Ga1 N1, Au_Ga defect, 25% Au | PBEsol+D3(BJ) | M_tot per cell: 0.100 μ_B | largest local spin magnetic moment μ_spin: 0.046 μ_B
Mo1 Nb1 S6 V1, neutral Vac_S defect (next to 1 Nb and 2 V) in a sheet, 27-atom cell | r2SCAN+rVV10 (remark: doubtful: the moment doesn't fit the electron count, so bands are partly filled on this k-mesh) | M_tot per cell: 3.125 μ_B | largest local spin magnetic moment μ_spin: 0.748 μ_B
CdHg2SSe2 [Cm], As substituting for S, 1 in 6 | r2SCAN+D4 (remark: doubtful) | M_tot per cell: 0.391 μ_B | largest local spin magnetic moment μ_spin: 0.085 μ_B
CaAl2O4 [P21/m], Ta substituting for Ca, 1 in 4 | TASK | M_tot per cell: 0.995 μ_B | largest local spin magnetic moment μ_spin: 0.689 μ_B
Au1 O8 Rb1 S2 [P-1], neutral H_i defect, 36-atom cell | LDA | M_tot per cell: 1 μ_B | largest local spin magnetic moment μ_spin: 0.482 μ_B
beta-Lu2Si2O7, Ni_Si defect, 1 in 6 | r2SCAN | M_tot per cell: 4 μ_B | largest local spin magnetic moment μ_spin: 2.112 μ_B
Cu1 O3 Y1 [Pnma], neutral O_i defect, 40-atom cell | SOGGA (remark: doubtful) | M_tot per cell: 0.132 μ_B | largest local spin magnetic moment μ_spin: 0.191 μ_B
La3 N1 Te3 [C2/m], C_N defect, 1 in 4 | PBEsol (remark: doubtful: the moment doesn't fit the electron count, so bands are partly filled on this k-mesh) | M_tot per cell: 0.833 μ_B | largest local spin magnetic moment μ_spin: 0.203 μ_B
At1 Bi2 Lu1 O4 [P4/mmm], Pb_Bi defect, 1 in 8 | r2SCAN (remark: doubtful) | M_tot per cell: 0.333 μ_B | largest local spin magnetic moment μ_spin: 0.085 μ_B
Ca2 I6 Pb1 [P-31m], neutral V_Ca defect, 27-atom cell | r2SCAN+D3(BJ) (remark: doubtful) | M_tot per cell: 0.250 μ_B | largest local spin magnetic moment μ_spin: 0.040 μ_B
Ag1 F8 Ga1 Ni2 [Cmmm], neutral Ag_Ni defect, 24-atom cell | r2SCAN+rVV10 (remark: doubtful: the moment doesn't fit the electron count, so bands are partly filled on this k-mesh) | M_tot per cell: 6.118 μ_B | largest local spin magnetic moment μ_spin: 1.774 μ_B
Cr2 O8 Sr1 Y1 [I-4m2], Mn_Cr defect (site 2 of 2), 1 in 6 | HSE06 | M_tot per cell: 4 μ_B | largest local spin magnetic moment μ_spin: 1.660 μ_B
CsB3H8 [Cmcm], neutral H vacancy (site 2 of 3), 72-atom cell | PBEsol | M_tot per cell: 1 μ_B | largest local spin magnetic moment μ_spin: 0.103 μ_B
Ge7 Sn5 [P3m1], neutral V_Ge defect (site 2 of 7), 36-atom cell | r2SCAN0 (remark: doubtful) | M_tot per cell: 0.500 μ_B | largest local spin magnetic moment μ_spin: 0.080 μ_B
chalcopyrite CuBS2, Se_Cu defect, 1 in 8 | SOGGA11 (remark: doubtful) | M_tot per cell: 0.001 μ_B | largest local spin magnetic moment μ_spin: 0.000 μ_B
Al1 N2 Sc1 [Pmc21], Ge_Al defect, 1 in 8 | PBEsol (remark: doubtful: the moment doesn't fit the electron count, so bands are partly filled on this k-mesh) | M_tot per cell: 0.625 μ_B | largest local spin magnetic moment μ_spin: 0.034 μ_B
Ba3Mn2CoO9 [R3m], neutral Co-on-Mn antisite (site 2 of 2), 30-atom cell | r2SCAN | M_tot per cell: 3.998 μ_B | largest local spin magnetic moment μ_spin: 2.557 μ_B
Cd2 Mg2 Se3 Te1 [C2], Sb_Se defect (site 2 of 2), 1 in 12 | r2SCAN (remark: doubtful) | M_tot per cell: 0.333 μ_B | largest local spin magnetic moment μ_spin: 0.110 μ_B
I4 In2 Sr1 [C2/m], Se_I defect (3-fold site), 1 in 20 | r2SCAN+rVV10 | M_tot per cell: 1 μ_B | largest local spin magnetic moment μ_spin: 0.173 μ_B
wakefieldite (YVO4), Ce_Y defect, 1 in 6 | AM05+U+SOC | M_tot per cell: 0.932 μ_B | largest local spin magnetic moment μ_spin: 0.888 μ_B | largest orbital moment magnitude on any atom: 0.863 μ_B
Cr5 Na1 Se8 [C2/m], neutral V_Se defect (site 1 of 4), 28-atom cell | LDA | M_tot per cell: 32 μ_B | largest local spin magnetic moment μ_spin: 3.769 μ_B
Hf1 O4 Sn1 [I-4m2], neutral V_Hf defect, 30-atom cell | BEEF-vdW | M_tot per cell: 4 μ_B | largest local spin magnetic moment μ_spin: 0.563 μ_B
Cs3 Ir1 O4 [I4/mmm], S_O defect, 1 in 16 | r2SCAN+D3(BJ)-ATM | M_tot per cell: 8 μ_B | largest local spin magnetic moment μ_spin: 0.787 μ_B
CrAs2 [Pnn2], Se substituting for As, 1 in 24 | PBEsol (remark: doubtful) | M_tot per cell: 0.318 μ_B | largest local spin magnetic moment μ_spin: 2.155 μ_B
O8 Rb1 S2 Tl1 [R32], vanadium at the sulfur position, 1 in 8 | r2SCAN+D3(BJ) | M_tot per cell: 1 μ_B | largest local spin magnetic moment μ_spin: 0.246 μ_B
Na2LaO6I [R-3], F substituting for O, 1 in 18 | PBEsol | M_tot per cell: 1 μ_B | largest local spin magnetic moment μ_spin: 0.157 μ_B
cubic Laves phase TiCo2, Sb_Ti defect, 1 in 16 | LDA (remark: doubtful) | M_tot per cell: 0.005 μ_B | largest local spin magnetic moment μ_spin: 0.000 μ_B
O6 Sr1 Ta2 [Pnma], Hf_Sr defect, 1 in 4 | r2SCAN+D3(BJ)-ATM (remark: doubtful: the moment doesn't fit the electron count, so bands are partly filled on this k-mesh) | M_tot per cell: 0.667 μ_B | largest local spin magnetic moment μ_spin: 0.118 μ_B
CoGa2S4 [I-4], In substituting for Co, 12.5% In | r2SCAN+rVV10 | M_tot per cell: 20 μ_B | largest local spin magnetic moment μ_spin: 2.348 μ_B
GaAlB2P4 [Pm], neutral P vacancy (site 2 of 4), 64-atom cell | PBEsol | M_tot per cell: 1 μ_B | largest local spin magnetic moment μ_spin: 0.093 μ_B
Cs2TeI4 [I4/mmm], neutral Te vacancy, 28-atom cell | r2SCAN+D3(BJ)-ATM (remark: doubtful) | M_tot per cell: 2 μ_B
Ba2LaRuO6 [P-1], S substituting for O (site 1 of 3), 1 in 24 | r2SCAN+D3(BJ) (remark: not the ground state) | M_tot per cell: 12 μ_B | largest local spin magnetic moment μ_spin: 1.792 μ_B